Calculated properties

At the DD-PBE0 on r2SCAN+rVV10 geometries level, the rutile modification of TiO2 ((001) film clamped to the lattice of RuO2, space group P42/mnm) (remark: not checked against measurements) shows a calculated band gap of 3.0 eV.
According to harmonic transition-state theory on rev-vdW-DF2, Al(C2H5)3(a) → Al(C2H5)2(a) + C2H5(a), CoAl(110), Al/Co termination (remark: this method missed its lab check on barriers; no saddle, as the path falls straight to the products) has a log10 of the forward rate constant in s⁻¹ (200 °C) of 13.0, a log10 of the forward rate constant in s⁻¹ (300 °C) of 13.1, a log10 of the forward rate constant in s⁻¹ (400 °C) of 13.0, a log10 of the backward rate constant in s⁻¹ (300 °C, per site at unit coverages) of 8.0 and a log10 of the reaction probability per collision from the gas (300 °C) of 0.0.
According to r2SCAN, a Zn atom (bonded to 5 O; 3.51 Å from the defect) at interstitial H (charge -1; as H on metal; nearest metals In at 1.8 Å, Zn at 1.9 Å, Ga at 2.7 Å, In at 2.9 Å and In at 3.3 Å) in amorphous 3:1:1 indium-gallium-zinc oxide (remark: not checked against measurements; a learned potential made the glass; usually not the lowest form at this charge; without the cell's charged background, about 0.2 eV higher per unit of positive charge; with the core hole its sign may differ) has an initial-state Zn 1s binding-energy shift (relative to its element's mean in the defect-free film) of -0.23 eV and an initial-state Zn 1s binding-energy shift (relative to the same atom without the defect) of 0.09 eV.
According to r2SCAN, a Ga atom (bonded to 4 O; 3.96 Å from the defect) at an O vacancy (charge 0; the missing O was bonded to 4 Zn; nearest metals Zn at 1.6 Å, Zn at 1.7 Å, Zn at 1.7 Å, Zn at 1.9 Å and Zn at 3.7 Å) in amorphous Ga-Zn-O with Ga:Zn = 1:5 (remark: such values missed their lab check; a learned potential made the glass) has a quadrupole coupling C_Q of ⁷¹Ga of 23.5 MHz and a field-gradient asymmetry η of 0.44.
According to r2SCAN on HSE06 geometries, a La substitutional on Zr (La_Zr) in monoclinic zirconia (charge 0, spin 1/2, about C1 symmetry, nucleus: Zr with 7 O at 2.03 to 2.47 Å, 2.05 Å from the atom with the most spin) (remark: a lower, rearranged state exists; the isotropic part is numerically unsure by about 3 MHz; the isotropic part lacks core polarization; in a test radical the isotropic part was over 25% off the all-electron value) has an isotropic ⁹¹Zr hyperfine coupling a of 11.4 MHz.
At the HSE06 level, 6R-CaSi2 in R-3m (r2SCAN structure) shows a ballistic conductance per area (across the (0001) plane) of 0.0941 ×10¹⁵ S/m², a ballistic conductance per area (across the (10-10) plane) of 0.166 ×10¹⁵ S/m², a ballistic conductance per area (across the (11-20) plane) of 0.165 ×10¹⁵ S/m² and a ballistic conductance per area (across the (10-11) plane) of 0.167 ×10¹⁵ S/m².
At the r2SCAN level, an O atom (bonded to 2 In and 1 Zn; 2.42 Å from the defect) at an O vacancy (charge +2; the missing O was bonded to 1 In, 1 Ga and 1 Zn; nearest metals In at 2.2 Å, Zn at 2.2 Å, Ga at 2.8 Å, Zn at 3.1 Å and In at 3.5 Å) in low-density amorphous InGaZnO4 (5.24 g/cm³) (remark: not checked against measurements; a learned potential made the glass; includes a lasting rearrangement of the glass; without the cell's charged background, about 0.2 eV higher per unit of positive charge; with the core hole its sign may differ) shows an initial-state O 1s binding-energy shift (relative to its element's mean in the defect-free film) of 0.33 eV and an initial-state O 1s binding-energy shift (relative to the same atom without the defect) of 0.31 eV.
At the transition-state theory on optB88-vdW//r2SCAN+rVV10 level, the reaction [C5H7O2]* + HfCl4 → Cl* + [C5H7O2]HfCl3* at a full inhibitor layer of acetylacetone (enol) (bound by Hacac → C5H7O2* + ½ H2; 2.7 per nm²) on bare (110) face of tungsten (1.48 nm² cell, gas at 10 Pa) (remark: not checked against measurements; a higher saddle may lie on the way; an unconfirmed saddle; with estimated vibrations) shows a log10 of the rate constant of the reaction from the adsorbed state in s⁻¹ (250 °C) of 1.7.